Calculated properties

Crystal, Symmetry, System, Theory, Remark, Isotropic hyperfine coupling constant of ¹⁷⁷Hf [MHz], Axial part (A∥ − A_iso)/2 of the ¹⁷⁷Hf hyperfine tensor [MHz]
ordered Hf0.5Zr0.5O2, Pc, "S incorporated on the O sublattice, polar orthorhombic phase, Hf and Zr in alternate (001) planes, charge -1, spin 1/2, on the O site with 1 Hf and 2 Zr at a mean 2.11 Å, about C1 symmetry, nucleus: Hf with 7 O at 2.03 to 2.27 Å, 3.42 Å from the atom with the most spin", HSE06, hardly checked against measurements for such a metal; the isotropic part lacks core polarization, 7.72, -0.38
monoclinic HfO2, P21/c, "F incorporated on the O sublattice next to In incorporated on the Hf sublattice, charge +1, spin 1/2, on the O site with 3 Hf at a mean 2.08 Å, about C1 symmetry, nucleus: Hf with 7 O at 2.04 to 2.26 Å, 2.26 Å from the atom with the most spin", r2SCAN on HSE06 geometries, the isotropic part lacks core polarization, -12.9, -0.54